Calculated properties

1. Pt2SnSb in P-6m2: r²SCAN magnetic moment per atom 0.00 Bohr magnetons per atom
2. SiO2: α-quartz with 2 O and 2 H added, structure e7dce9: PBEsol energy relative to the starting structure 0.05 eV
3. trigonal LaAcTh₁₀ (0001) in No. 156: r2SCAN+rVV10 E_surf 0.77 J m⁻²
4. 1T-lithium titanium disulfide: r2SCAN+rVV10 mass density 3.11 g/cm^3, decomposition energy ΔEd (compound minus competing phases) -37 meV per atom, cohesive energy 4.82 eV per atom, density of states at the Fermi energy 0.33 per eV per atom
5. orthorhombic HoRuSi in No. 62: r²SCAN (remark: 4f levels left out) theoretical band-gap energy 0.00 eV
6. trigonal Cs₃TlV₂O₆F₂ in No. 164: BEEF-vdW theoretical Eg^dir 3.73 eV
7. NdFeSi in P4/nmm: r²SCAN ΔEf -0.49 eV per atom
8. cubic WTc₂Si (331) in No. 225: r2SCAN+rVV10 E_surf 3.33 J m⁻²